Simulation summary

crystal, space group, system, functional, result
W3MoSi8, Cmmm, "(010) surface, 11.7 Å film", DFT (r2SCAN), calculated band gap 0.00 eV
Ge2SSe, "P21/m, no. 11", "2D sheet, thickness of 4 layers", HSE06@PBE, electron affinity 3.37 eV
Sn5GeC6, "P31m, no. 157", -, DFT-LDA, formation energy 0.71 eV/atom
Zn4GeSi3N8, "P-4, no. 81", "Al-for-Zn substitution (site 3 of 3), 1 out of 8", DFT (r2SCAN), lattice constant a 4.474 Å; lattice constant c 8.417 Å; mean distance from the doped site to its 4 nearest neighbours 1.921 Å; change in volume per atom 0.187 %